DFT results

compound, system, theory, remark, result
a-In-Ga-O (cation ratio In:Ga = 2:1), "In atom (bonded to 6 O; 3.38 Å from the defect) (the higher in coupling of 2 such) at an O vacancy (charge 0; the missing O was bonded to 2 In and 1 Ga; nearest metals In at 1.7 Å, Ga at 1.9 Å, In at 2.4 Å, In at 3.4 Å and In at 3.4 Å)", LAK on r2SCAN geometries, "such values missed their lab check, which had only other elements; a learned potential made the glass; it may ionize in a larger cell", quadrupole coupling constant C_Q of ¹¹⁵In 139 MHz
In2O3 (amorphous), "In atom (bonded to 6 O; 3.72 Å from the defect) at an O vacancy with one H 2.6 Å away (charge -1; as H on metal; the missing O was bonded to 4 In; the metals nearest to the vacant site are In at 1.8 Å, In at 2.1 Å, In at 2.3 Å, In at 3.0 Å and In at 3.9 Å)", r2SCAN, "such values missed their lab check, which had only other elements; a learned potential made the glass; it may ionize in a larger cell; metals trap two of the electrons, and in HSE06 such forms are almost never as stable as charge +1", quadrupole coupling constant C_Q of ¹¹⁵In 203 MHz; quadrupole asymmetry parameter η 0.55
a-In-Zn-O (cation ratio In:Zn = 1:2), "In atom (bonded to 5 O; 2.56 Å from the defect) at an O vacancy holding one H (charge -1; as H on metal; the missing O was bonded to 1 In and 3 Zn; nearest metals Zn at 1.9 Å, Zn at 2.1 Å, In at 2.3 Å, Zn at 2.4 Å and Zn at 2.8 Å)", LAK on r2SCAN geometries, "such values missed their lab check, which had only other elements; a learned potential made the glass; it may ionize in a larger cell; metals trap two of the electrons, and in HSE06 such forms are almost never as stable as charge +1", quadrupole coupling constant C_Q of ¹¹⁵In 78 MHz
"In-Ga-Zn oxide (amorphous, 4:1:1 metal atomic ratio)", "In atom (bonded to 6 O at 2.10 to 2.41 Å), defect-free, quenched sample 6", LAK on r2SCAN geometries, "such values missed their lab check, which had only other elements; a learned potential made the glass", quadrupole coupling constant C_Q of ¹¹⁵In 196 MHz
a-In-Zn-O (cation ratio In:Zn = 5:1), "In atom (bonded to 5 O at 2.11 to 2.21 Å), defect-free, quenched sample 7", LAK on r2SCAN geometries, "such values missed their lab check, which had only other elements; a learned potential made the glass", quadrupole coupling constant C_Q of ¹¹⁵In -126 MHz
"In-Ga-Zn oxide (amorphous, 2:3:1 metal atomic ratio)", "In atom (bonded to 5 O; to 4 O without the defect; 2.59 Å from the defect) at interstitial H (charge +1; as a hydroxyl; nearest metals Ga at 2.3 Å, Zn at 2.5 Å, In at 2.6 Å, Ga at 3.0 Å and In at 3.2 Å)", r2SCAN, "such values missed their lab check, which had only other elements; a learned potential made the glass", quadrupole coupling constant C_Q of ¹¹⁵In -215 MHz; quadrupole asymmetry parameter η 0.80
"In-Ga-Zn oxide (amorphous, 3:2:1 metal atomic ratio)", "In atom (bonded to 5 O; 3.61 Å from the defect) at an O vacancy holding two H (charge +2; as one H on metal and a hydroxyl; the missing O was bonded to 1 In, 1 Ga and 1 Zn; nearest metals Zn at 1.9 Å, Ga at 1.9 Å, In at 2.3 Å, Ga at 3.3 Å and In at 3.7 Å)", HSE06 on r2SCAN geometries, "such values missed their lab check, which had only other elements; a learned potential made the glass", quadrupole coupling constant C_Q of ¹¹⁵In 186 MHz
amorphous In-Zn oxide (In:Zn = 2:1), "In atom (bonded to 6 O at 2.09 to 2.30 Å), defect-free, quenched sample 6", r2SCAN with semicore states, "such values missed their lab check, which had only other elements; a learned potential made the glass", quadrupole coupling constant C_Q of ¹¹⁵In -136 MHz
a-In-Ga-O (cation ratio In:Ga = 1:2), "In atom (bonded to 5 O at 2.05 to 2.31 Å), defect-free, quenched sample 8", r2SCAN with semicore states, "such values missed their lab check, which had only other elements; a learned potential made the glass; the sign means little, as η is near 1", quadrupole coupling constant C_Q of ¹¹⁵In 133 MHz
"In-Ga-Zn oxide (amorphous, 2:1:2 metal atomic ratio)", "In atom (bonded to 6 O; 2.37 Å from the defect) at an O vacancy (charge +2; the missing O was bonded to 2 In and 1 Zn; nearest metals In at 1.7 Å, In at 2.4 Å, Zn at 2.8 Å, Ga at 3.1 Å and Zn at 3.5 Å)", r2SCAN, "such values missed their lab check, which had only other elements; a learned potential made the glass", quadrupole coupling constant C_Q of ¹¹⁵In -217 MHz; quadrupole asymmetry parameter η 0.75
a-In-Ga-O (cation ratio In:Ga = 1:1), "In atom (bonded to 5 O; 3.72 Å from the defect) at an O vacancy with one H 3.3 Å away (charge -1; as H on metal; the missing O was bonded to 1 In and 2 Ga; the metals nearest to the vacant site are In at 1.5 Å, Ga at 1.7 Å, Ga at 2.7 Å, Ga at 3.5 Å and In at 3.7 Å)", r2SCAN, "such values missed their lab check, which had only other elements; a learned potential made the glass; metals trap two of the electrons, and in HSE06 such forms are almost never as stable as charge +1", quadrupole coupling constant C_Q of ¹¹⁵In 150 MHz; quadrupole asymmetry parameter η 0.54
"In-Ga-Zn oxide (amorphous, 3:1:1 metal atomic ratio)", "In atom (bonded to 6 O; 3.72 Å from the defect) at an O vacancy holding one H (charge +1; as H on metal; the missing O was bonded to 2 In, 1 Ga and 1 Zn; nearest metals Ga at 1.7 Å, In at 2.2 Å, In at 2.3 Å, Zn at 2.7 Å and Ga at 3.2 Å)", LAK on r2SCAN geometries, "such values missed their lab check, which had only other elements; a learned potential made the glass; includes a lasting rearrangement of the glass", quadrupole coupling constant C_Q of ¹¹⁵In 241 MHz
a-InGaZnO4 obtained at a quenching rate of 3 K ps⁻¹, "In atom (bonded to 4 O; to 5 O without the defect; 2.40 Å from the defect) at an O vacancy holding one H (charge +1; as H on metal; the missing O was bonded to 2 In and 2 Zn; nearest metals Zn at 1.9 Å, In at 2.0 Å, Zn at 2.3 Å, In at 2.4 Å and Ga at 3.4 Å)", LAK on r2SCAN geometries, "such values missed their lab check, which had only other elements; a learned potential made the glass", quadrupole coupling constant C_Q of ¹¹⁵In 337 MHz
a-In-Ga-O (cation ratio In:Ga = 3:1), "In atom (bonded to 5 O; 3.60 Å from the defect) at an O vacancy (charge +2; the missing O was bonded to 3 In and 1 Ga; nearest metals In at 2.1 Å, In at 2.2 Å, In at 2.6 Å, Ga at 2.6 Å and In at 3.6 Å)", LAK on r2SCAN geometries, "such values missed their lab check, which had only other elements; a learned potential made the glass", quadrupole coupling constant C_Q of ¹¹⁵In 230 MHz
"In-Ga-Zn oxide (amorphous, 1:2:1 metal atomic ratio)", "In atom (bonded to 5 O; 3.98 Å from the defect) at an O vacancy with one H 3.9 Å away (charge -1; as H on metal; the missing O was bonded to 2 Ga and 1 Zn; the metals nearest to the vacant site are Ga at 1.3 Å, Ga at 2.1 Å, In at 2.1 Å, Ga at 3.3 Å and Ga at 3.4 Å)", r2SCAN, "such values missed their lab check, which had only other elements; a learned potential made the glass; metals trap two of the electrons, and in HSE06 such forms are almost never as stable as charge +1; the sign means little, as η is near 1", quadrupole coupling constant C_Q of ¹¹⁵In -75 MHz; quadrupole asymmetry parameter η 1
amorphous In-Ga-Zn oxide (In:Ga:Zn = 1:4:1), "In atom (bonded to 5 O; 3.73 Å from the defect) at an O vacancy holding one H (charge -1; as H on metal; the missing O was bonded to 2 Ga; nearest metals Ga at 1.9 Å, Ga at 2.3 Å, Zn at 2.6 Å, Ga at 2.9 Å and Zn at 3.0 Å)", LAK on r2SCAN geometries, "such values missed their lab check, which had only other elements; a learned potential made the glass; metals trap two of the electrons, and in HSE06 such forms are almost never as stable as charge +1", quadrupole coupling constant C_Q of ¹¹⁵In 179 MHz
"In-Ga-Zn oxide (amorphous, 5:1:6 metal atomic ratio)", "In atom (neighbours O at 2.04, 2.09, 2.14, 2.16 and 2.29 Å; nearest metal In at 3.07 Å; 2.15 Å from the defect) at an O vacancy (charge +2; the missing O was bonded to 3 In; nearest metals In at 2.1 Å, In at 2.3 Å, In at 2.4 Å, In at 3.0 Å and In at 3.2 Å)", r2SCAN, "such values missed their lab check, which had only other elements; a learned potential made the glass", quadrupole coupling constant C_Q of ¹¹⁵In -229 MHz; quadrupole asymmetry parameter η 0.70
amorphous In-Ga-Zn oxide (In:Ga:Zn = 5:1:3), "In atom (bonded to 5 O; 3.89 Å from the defect) at an O vacancy with one H 2.5 Å away (charge -1; as H on metal; the missing O was bonded to 3 In and 1 Zn; the metals nearest to the vacant site are In at 1.6 Å, In at 1.8 Å, Zn at 2.7 Å, In at 2.7 Å and In at 3.3 Å)", r2SCAN, "such values missed their lab check, which had only other elements; a learned potential made the glass; metals trap two of the electrons, and in HSE06 such forms are almost never as stable as charge +1", quadrupole coupling constant C_Q of ¹¹⁵In -132 MHz; quadrupole asymmetry parameter η 0.67
"In-Ga-Zn oxide (amorphous, 2:1:1 metal atomic ratio)", "In atom (with a share of the trapped electrons; neighbours O at 2.17, 2.18, 2.20, 2.37 and 2.37 Å; nearest metal In at 2.86 Å; 2.74 Å from the defect) at interstitial H (charge -1; as a hydroxyl; nearest metals Zn at 2.6 Å, Ga at 2.7 Å, In at 2.7 Å, In at 2.7 Å and Zn at 3.1 Å)", LAK on r2SCAN geometries, "such values missed their lab check, which had only other elements; a learned potential made the glass; it may ionize in a larger cell; metals trap two of the electrons, and in HSE06 such forms are almost never as stable as charge +1", quadrupole coupling constant C_Q of ¹¹⁵In 203 MHz; quadrupole asymmetry parameter η 0.76
"In-Ga-Zn oxide (amorphous, 2:1:3 metal atomic ratio)", "In atom (bonded to 6 O; 3.21 Å from the defect) at interstitial H (charge -1; as H on metal; nearest metals Zn at 1.6 Å, Zn at 1.7 Å, Zn at 2.8 Å, Zn at 2.8 Å and Ga at 3.0 Å)", HSE06 on r2SCAN geometries, "such values missed their lab check, which had only other elements; a learned potential made the glass; usually not the lowest form at this charge", quadrupole coupling constant C_Q of ¹¹⁵In 156 MHz
amorphous In-Zn oxide (In:Zn = 1:1), "In atom (bonded to 5 O; 3.02 Å from the defect) at interstitial H (charge +1; as a hydroxyl; nearest metals Zn at 2.5 Å, Zn at 2.5 Å, In at 2.7 Å, In at 3.0 Å and In at 3.0 Å)", LAK on r2SCAN geometries, "such values missed their lab check, which had only other elements; a learned potential made the glass", quadrupole coupling constant C_Q of ¹¹⁵In 152 MHz
amorphous In-Ga-Zn oxide (In:Ga:Zn = 1:1:2), "In atom (with a share of the trapped electrons; neighbours O at 2.12, 2.16, 2.30 and 2.32 Å; nearest metal Ga at 2.66 Å; 1.63 Å from the defect) at an O vacancy holding one H (charge -1; as H on metal; the missing O was bonded to 1 In, 1 Ga and 2 Zn; nearest metals In at 1.6 Å, Ga at 1.6 Å, Zn at 2.5 Å, Ga at 2.9 Å and Zn at 2.9 Å)", HSE06 on r2SCAN geometries, "such values missed their lab check, which had only other elements; a learned potential made the glass; metals trap two of the electrons, and in HSE06 such forms are almost never as stable as charge +1; the sign means little, as η is near 1", quadrupole coupling constant C_Q of ¹¹⁵In 207 MHz; quadrupole asymmetry parameter η 0.85
"In-Ga-Zn oxide (amorphous, 10:1:1 metal atomic ratio)", "In atom (with a share of the trapped electrons; neighbours O at 2.10, 2.20, 2.24 and 2.26 Å; nearest metal In at 2.75 Å; 2.78 Å from the defect) at an O vacancy holding one H (charge -1; as H on metal; the missing O was bonded to 4 In; nearest metals In at 2.0 Å, In at 2.4 Å, Zn at 2.6 Å, In at 2.8 Å and In at 2.8 Å)", r2SCAN, "such values missed their lab check, which had only other elements; a learned potential made the glass; it may ionize in a larger cell; metals trap two of the electrons, and in HSE06 such forms are almost never as stable as charge +1; includes a lasting rearrangement of the glass", quadrupole coupling constant C_Q of ¹¹⁵In -262 MHz; quadrupole asymmetry parameter η 0.20
"In-Ga-Zn oxide (amorphous, 2:2:1 metal atomic ratio)", "In atom (bonded to 6 O; to 5 O without the defect; 3.56 Å from the defect) at interstitial H (charge -1; as a hydroxyl; nearest metals In at 2.6 Å, Ga at 2.7 Å, In at 2.8 Å, Ga at 2.8 Å and In at 2.8 Å)", r2SCAN, "such values missed their lab check, which had only other elements; a learned potential made the glass; metals trap two of the electrons, and in HSE06 such forms are almost never as stable as charge +1; includes a lasting rearrangement of the glass; the sign means little, as η is near 1", quadrupole coupling constant C_Q of ¹¹⁵In -157 MHz; quadrupole asymmetry parameter η 0.90
amorphous In-Ga-Zn oxide (In:Ga:Zn = 1:3:6), "In atom (bonded to 6 O at 2.11 to 2.32 Å), defect-free, quenched sample 6", r2SCAN with semicore states, "such values missed their lab check, which had only other elements; a learned potential made the glass; the sign means little, as η is near 1", quadrupole coupling constant C_Q of ¹¹⁵In -171 MHz